{"compound": "cubic Ta₃Fe₂₀B₆", "space_group": "Fm3̄m", "method": "r²SCAN", "magnetic moment [μB per atom]": 1.48}
{"compound": "trigonal RbFeTc₂O₈", "space_group": "P3̄m1", "method": "r²SCAN+U", "magnetic moment [μB per atom]": 0.25}
{"compound": "monoclinic SrCdMn₂Cl₈", "space_group": "P2/m", "method": "r²SCAN+U+rVV10", "magnetic moment [μB per atom]": 0.00}
{"compound": "trigonal NaCoAsCl₆", "space_group": "P312", "method": "r²SCAN+U", "magnetic moment [μB per atom]": 0.00}
{"compound": "hexagonal Cs₃Mo₂Br₉", "space_group": "P6₃/mmc", "method": "r²SCAN+U+rVV10", "magnetic moment [μB per atom]": 0.00}
{"compound": "RaYbF5", "space_group": "C2/c", "method": "r²SCAN", "magnetic moment [μB per atom]": 0.14}
{"compound": "cubic Rb₂PaUS₆", "space_group": "Fm3̄m", "method": "r²SCAN+rVV10", "magnetic moment [μB per atom]": 0.00}
{"compound": "rhombohedral Sc₇NBr₁₂", "space_group": "R3̄", "method": "r²SCAN+rVV10", "magnetic moment [μB per atom]": 0.00}
{"compound": "monoclinic NiRhP₆", "space_group": "C2/m", "method": "r²SCAN", "magnetic moment [μB per atom]": 0.03}
{"compound": "rhombohedral NaLi₃MnH₆", "space_group": "R3̄m", "method": "r²SCAN", "magnetic moment [μB per atom]": 0.00}
{"compound": "Ba2CaCu2CdO6", "space_group": "P4/mmm", "method": "r²SCAN", "magnetic moment [μB per atom]": 0.00}
{"compound": "hexagonal La₃CoAl₃Ge₂", "space_group": "P6̄2m", "method": "r²SCAN", "magnetic moment [μB per atom]": 0.00}
{"compound": "tetragonal La₂MnCo₃As₄", "space_group": "P4̄m2", "method": "r²SCAN", "magnetic moment [μB per atom]": 0.18}
{"compound": "tetragonal NbMnRh₂", "space_group": "P4/mmm", "method": "r²SCAN", "magnetic moment [μB per atom]": 0.96}
{"compound": "orthorhombic chromium(V) fluoride", "space_group": "Pbcm", "method": "r²SCAN+U+rVV10", "magnetic moment [μB per atom]": 0.00}
{"compound": "orthorhombic NiPdO₃", "space_group": "Imm2", "method": "r²SCAN+U", "magnetic moment [μB per atom]": 0.00}
{"compound": "rhombohedral Rb₃CrBr₆", "space_group": "R3̄c", "method": "r²SCAN+U+rVV10", "magnetic moment [μB per atom]": 0.30}
{"compound": "tetragonal PuNBr", "space_group": "P4/nmm", "method": "r²SCAN+rVV10", "magnetic moment [μB per atom]": 1.33}
{"compound": "rhombohedral W₂CrFe₃", "space_group": "R3̄m", "method": "r²SCAN", "magnetic moment [μB per atom]": 0.00}
{"compound": "orthorhombic CrFeIr₂", "space_group": "Pmmm", "method": "r²SCAN", "magnetic moment [μB per atom]": 0.00}
{"compound": "monoclinic RbHgPdF₆", "space_group": "C2", "method": "r²SCAN", "magnetic moment [μB per atom]": 0.11}
{"compound": "tetragonal Fe₂NiB", "space_group": "I4̄", "method": "r²SCAN", "magnetic moment [μB per atom]": 1.38}
{"compound": "hexagonal ScCrC₂", "space_group": "P6₃/mmc", "method": "r²SCAN", "magnetic moment [μB per atom]": 0.00}
{"compound": "orthorhombic Rb₂VF₆", "space_group": "Immm", "method": "r²SCAN+U", "magnetic moment [μB per atom]": 0.11}
{"compound": "BaEuAg2Se2F2", "space_group": "P4mm", "method": "r²SCAN", "magnetic moment [μB per atom]": 0.88}
{"compound": "monoclinic Cs₂Ni₃PuF₁₂", "space_group": "C2/m", "method": "r²SCAN+U", "magnetic moment [μB per atom]": 0.11}
{"compound": "tetragonal Ba₃MnTa₄O₁₅", "space_group": "P4/mbm", "method": "r²SCAN+U", "magnetic moment [μB per atom]": 0.00}
{"compound": "monoclinic Ti₇Cr₆", "space_group": "C2/m", "method": "r²SCAN", "magnetic moment [μB per atom]": 0.00}
{"compound": "hexagonal NiAuS₂", "space_group": "P6₃/mmc", "method": "r²SCAN", "magnetic moment [μB per atom]": 0.00}
{"compound": "Na4FeCl6F", "space_group": "F-43m", "method": "r²SCAN+U+rVV10", "magnetic moment [μB per atom]": 0.00}
{"compound": "orthorhombic GdNi(SO₄)(OH)₃", "space_group": "Pnma", "method": "r²SCAN+U", "magnetic moment [μB per atom]": 0.00}
{"compound": "tetragonal Ra₂CuWO₆", "space_group": "I4/mmm", "method": "r²SCAN+U", "magnetic moment [μB per atom]": 0.00}